{"formula": "NaCl-type MgO with 2 Zn substituted for Mg per 16 formula units", "case": "one quasi-random cell, stress-free, space group Fmmm, pseudocubic axes a ≤ b ≤ c", "xc": "DFT (LDA)", "remark": "not checked against measurements", "unit-cell edge length a [Å]": 4.169, "b-axis length [Å]": 4.169, "c-axis lattice constant [Å]": 4.169, "formula-unit volume [Å3]": 18.11}
{"formula": "magnesium and zirconium co-doped AlN, hexagonal BN-like polymorph with planarity enforced, 16.7% and 16.7% of cation sites respectively", "case": "epitaxially strained to the (0001) plane of the wurtzite phase at 0% biaxial strain, single Al32Mg8Zr8N48 SQS", "xc": "r²SCAN+rVV10", "remark": "not checked against measurements", "unit-cell edge length a [Å]": 3.243, "c-axis lattice parameter [Å]": 4.542}
{"formula": "BaTiO3 in the perovskite structure with 1 Na and 1 F substituting for Ba and O, respectively, per 8 f.u.", "case": "stress-free P1 cell, most stable ordering found, pseudocubic frame with a ≤ b ≤ c", "xc": "DFT-PBEsol", "remark": "not checked against measurements; functionals give different space groups", "unit-cell edge length a [Å]": 3.932, "b-axis length [Å]": 3.975, "c-axis lattice constant [Å]": 4.034, "formula-unit volume [Å3]": 63.05, "mean metal–anion–metal bridging angle between octahedra [degrees]": 172.4, "largest departure of a unit-cell angle from 90° [degrees]": 0.2}
{"formula": "BaTiO3 in the perovskite structure with 1 Mg and 2 La substituting for Ti and Ba, respectively, per 8 f.u.", "case": "stress-free monoclinic Cm phase, most stable ordering found, pseudocubic frame with a ≤ b ≤ c", "xc": "r²SCAN+rVV10", "remark": "not checked against measurements", "unit-cell edge length a [Å]": 3.959, "b-axis length [Å]": 3.992, "c-axis lattice constant [Å]": 3.992, "formula-unit volume [Å3]": 63.10, "mean metal–anion–metal bridging angle between octahedra [degrees]": 173.2, "largest departure of a unit-cell angle from 90° [degrees]": 0.3}
{"formula": "silicon-doped Hf0.25Zr0.75O2 in the polar Pca2_1 phase, Si on 6.25% of cation sites", "case": "stress-free, Zr23Hf7Si2O64 SQS supercell, one configuration", "xc": "r²SCAN+rVV10", "remark": "not checked against measurements; a more distorted form of the stress-free polar phase is lower", "unit-cell edge length a [Å]": 5.295, "b-axis lattice constant [Å]": 5.021, "c-axis lattice parameter [Å]": 5.047}
{"formula": "rock salt AlN with Mg on 16.7% of the cation sites and Ge on 16.7% of the cation sites", "case": "stress-free, one quasi-random Al32Mg8Ge8N48 cell", "xc": "DFT (r2SCAN)", "remark": "not checked against measurements", "unit-cell edge length a [Å]": 4.102}
{"formula": "rock salt GaN with Be on 8.33% of the cation sites and Si on 8.33% of the cation sites", "case": "stress-free, one quasi-random Ga40Be4Si4N48 cell", "xc": "DFT (LDA)", "remark": "not checked against measurements", "unit-cell edge length a [Å]": 4.151}
{"formula": "rock salt Al0.67Sc0.33N with C on 2.08% of the anion sites and O on 2.08% of the anion sites", "case": "stress-free, Al32Sc16CN46O SQS supercell, one configuration", "xc": "DFT (r2SCAN)", "remark": "not checked against measurements", "unit-cell edge length a [Å]": 4.222}
{"formula": "B3-type GaN with cation-site occupancies of 8.33% Mg and 8.33% Ge", "case": "stress-free, Ga40Mg4Ge4N48 SQS supercell, one configuration", "xc": "r²SCAN+rVV10", "remark": "not checked against measurements", "unit-cell edge length a [Å]": 4.499}
{"formula": "NaCl-type AlN with 12.5% Sr and 12.5% Ti substitution on the cation sublattice", "case": "stress-free, Al36Sr6Ti6N48 SQS supercell, one configuration", "xc": "DFT-PBEsol", "remark": "not checked against measurements", "unit-cell edge length a [Å]": 4.303}
{"formula": "polar orthorhombic (Pca21) ZrO2 with Ca on 6.25% of the cation sites and Mo on 6.25% of the cation sites", "case": "stress-free, one quasi-random Zr28Ca2Mo2O64 cell", "xc": "DFT (LDA)", "remark": "not checked against measurements", "unit-cell edge length a [Å]": 5.211, "b-axis lattice constant [Å]": 5.020, "c-axis lattice parameter [Å]": 5.040}
{"formula": "B3-type AlN with cation-site occupancies of 25% Be and 25% Ti", "case": "stress-free, Al24Be12Ti12N48 SQS supercell, one configuration", "xc": "DFT (LDA)", "remark": "not checked against measurements", "unit-cell edge length a [Å]": 4.303}